DFT results

With r2SCAN meta-GGA, we obtain for tetragonal Au$_4$Ti$_3$ [I4/mmm, no. 139] a calculated energy gap of 0.00 eV.

With DFT-LDA, we obtain for the (001) surface of monoclinic Pd$_3$AsSe [C2/m, no. 12] (d$_{slab}$ = 12.8 Å) a work function of 5.17 eV.

With DFT (PBEsol), we obtain for tetragonal ordered Sn$_{0.75}$Ge$_{0.25}$Te [P4/mmm, no. 123] a volume of 29.6 Å³ per atom.

With PBEsol+D3(BJ), we obtain for the (010) surface of monoclinic B$_4$PAs$_2$Sb [Cm, no. 8] (d$_{slab}$ = 6.8 Å) (remark: doubtful: it includes the strain energy of another functional's geometry) a specific surface energy of 1.93 J m-2.

Calculations on Cr [Pm-3n] with BEEF-vdW yield a DOS within ~0.4 eV of E$_F$ of 0.854 states/eV per atom.

Calculations on a 2D form of monoclinic Mo$_2$SSe$_2$Te [Cm, no. 8] (1-layer) with HSE06+D3 yield an energy of cleavage of 0.37 J m-2.

With r2SCAN meta-GGA, we obtain for a neutral O monovacancy (v$_{\mathrm{O}}$) (next to 1 Nb) in tetragonal W$_2$NbVO$_{10}$ [P4mm, no. 99] (28-atom simulation cell, with respect to the elemental phases) (remark: doubtful) an E$_{form}$ of 5.76 eV.

With DFT (PBEsol), we obtain for the (110) surface of cubic NiSc [Pm$\bar{3}$m, no. 221] (d$_{slab}$ = 8.8 Å) a specific surface energy of 1.43 J m-2.

With DFT-LDA, we obtain for the (010) surface of orthorhombic Cd$_3$Se$_2$Te [Imm2, no. 44] (d$_{slab}$ = 13.2 Å) an electron affinity of 4.73 eV.

Calculations on substitutional Ca on the In site (CaIn) in cubic indium germanate (1/8 substitution) with HSE06 hybrid DFT yield a net spin magnetization integrated over the cell of 1 μB.

Calculations on rhombohedral Bi$_6$AgPt [R$\bar{3}$, no. 148] with r2SCAN+SOC (remark: doubtful) yield a DOS within ~0.4 eV of E$_F$ of 0.515 states/eV per atom.

With HSE06 hybrid DFT, we obtain for the (010) surface of orthorhombic Mo$_4$W$_3$Ta [Immm, no. 71] (d$_{slab}$ = 4.5 Å) (remark: doubtful: it includes the strain energy of another functional's geometry) a specific surface energy of 3.27 J m-2.

With BEEF-vdW, we obtain for rhombohedral AgScRb$_2$F$_6$ [R$\bar{3}$, no. 148] a volume of 18.7 Å³ per atom.

Calculations on rhombohedral GdBaO$_2$ [R$\bar{3}$m, no. 166] with PBEsol+SOC yield a calculated energy gap of 0.00 eV.

With mBEEF, we obtain for ZrAgPdSn [F-43m] a volume of 18.4 Å³ per atom.

With SOGGA, we obtain for a neutral Ga antisite on the Zn site (GaZn) in hexagonal GaZnTi [P$\bar{6}$m2, no. 187] (periodic cell with 36 atoms) a DOS within ~0.4 eV of E$_F$ of 0.487 states/eV per atom.